First-principles data

At the diffusion Monte Carlo on cohesion (with LDA's fixed nodes, against r2SCAN+rVV10) level, cubic Sb (antimony) in I$\bar{4}$3m shows a DMC correction to the cohesive energy of -0.16 eV atom⁻¹.